Computed values

Task: estimate the isotropic Eliashberg theory in PBEsol result for AcC2 [I4/mmm].
Answer: superconducting temperature by isotropic Eliashberg theory 0.7 K

Q: What does isotropic Eliashberg theory in PBEsol give for ScTiRhPd [F-43m]?
A: The superconducting temperature by isotropic Eliashberg theory is 6.4 K.

Q: What does isotropic Eliashberg theory in PBEsol give for Heusler LuPd2In?
A: The superconducting temperature by isotropic Eliashberg theory is 0.3 K.

Q: What does isotropic Eliashberg theory in PBEsol give for TlInPb2 [R-3m]?
A: The superconducting temperature by isotropic Eliashberg theory is 3.3 K.